Computed values

r2SCAN predicts that an Al vacancy near the interface of SiO2 on the polar faces of Al0.25Ga0.75N (3.9 Å into the Al0.25Ga0.75N from interface 2, the N face, (000-1), of Al0.25Ga0.75N against SiO2, at a site bonded to 4 N) (remark: one site in one model; the defect moves or rebonds away from this site; not converged with the cell's size; the same calculation in HSE06 missed its lab check) has an E_t − E_v (+3/0), Al₀.₂₅Ga₀.₇₅N of 0.32 eV.